Calculated properties

[GGA-PBEsol] Zr₃Hf₃N₈ (space group R3̄m): hole mass (harmonic mean over directions) = 0.603 m_e, energy of mixing from Hf3N4 and Zr3N4 in the Fd-3m structure = -10.28 meV/atom
[GGA-PBEsol] Sb₂SeSI₂ (space group Pmn2₁): hole mass (harmonic mean over directions) = 0.741 m_e
[GGA-PBEsol] SrMgO4 (space group P21/c): hole mass (harmonic mean over directions) = 2.514 m_e, shear modulus (Hill average) = 48.41 GPa, Young's modulus (Hill average) = 126.0 GPa, highest zone-centre vibration of the computed cell = 914.3 cm⁻¹, Poisson's ratio (Hill average) = 0.301, longitudinal speed of sound in a polycrystal = 6.445 km/s
[r²SCAN] ScGeBiTe₄ (space group R3m): hole mass (harmonic mean over directions) = 0.208 m_e
[r2SCAN+D3(BJ)-ATM] sulvanite NbCu₃Se₄: hole mass (harmonic mean over directions) = 0.623 m_e, highest zone-centre vibration of the computed cell = 317.3 cm⁻¹
[GGA-PBE] Al₃AsP₂O₁₂ (space group C2) (remark: doubtful): hole mass (harmonic mean over directions) = 7.535 m_e
[GGA-PBEsol] Hg₂Mg₆Cd₂S₈TeSe (space group Pm): hole mass (harmonic mean over directions) = 0.339 m_e, energy of mixing from Cd2Hg8S8TeSe and Cd2Mg8S8TeSe in the Pm structure = -0.983 meV/atom
[r²SCAN] KCsSe₃ (space group Cmc2₁): hole mass (harmonic mean over directions) = 2.570 m_e
[GLLB-SC] ZnCdMgTe₃ (space group P3m1): hole mass (harmonic mean over directions) = 0.286 m_e
[r²SCAN] Ag₁₀P₂S₈I₃Cl (space group Cm) (remark: doubtful): hole mass (harmonic mean over directions) = 1.300 m_e
[SCAN] Ge₄Te₃Se (space group R3m): hole mass (harmonic mean over directions) = 0.078 m_e
[rVV10] Sn₂Pt₃PdTi₄Si₂ (space group Cmm2): hole mass (harmonic mean over directions) = 0.804 m_e